HSE12s gives Cd substituting for Mg in MgYNiCu (F-43m) (1 in 8) an electronic density of states near the Fermi level (within about 0.4 eV) of 0.558 states/eV per atom.
DFT-PBEsol gives the (010) facet of triclinic Cu$_3$Nb$_2$O$_8$ (P$\bar{1}$) (slab thickness = 4.8 Å) (remark: not the ground state) an IP of 7.7 eV.
PET-MAD-S 1.6 (machine-learned potential) gives Al-site Zn in hexagonal LaYPd$_4$Al$_2$ (P$\bar{6}$m2) (substitution level 1/8) a ΔE$_{sub}$ of 0.5 eV.
DFT-PBEsol predicts that triclinic RbKCl$_4$ (P$\bar{1}$) has a crystal density of 2.225 g cm⁻³, a ⟨d$_{NN}$⟩ of 2.671 Å, a lattice parameter a of 6.337 Å, a b of 6.339 Å, a c of 10.15 Å and an average distance from K to its 7 nearest neighbors of 3.240 Å.
hybrid DFT (HSE06) predicts that a neutral Al-on-Ti antisite in ScTi2Al4 (I4/mmm) (28-atom cell, from the pure elements) (remark: doubtful: it includes the strain energy of another functional's geometry) has a defect formation energy of 0.4 eV.
r²SCAN+rVV10 gives neutral W on the Te site in 2H-WTe$_2$ (in the tellurium-rich limit, using a cell of 24 atoms) a defect formation energy of 5.1 eV.
DFT (r2SCAN) predicts that WC-type WN has an electronic density of states near the Fermi level (within about 0.4 eV) of 0.504 states/eV per atom.
DFT-PBEsol predicts that the (11$\bar{2}$0) facet of hexagonal NiNbP$_2$ (P6$_3$/mmc) (slab thickness = 8.4 Å) has a surface formation energy of 2.2 J/m².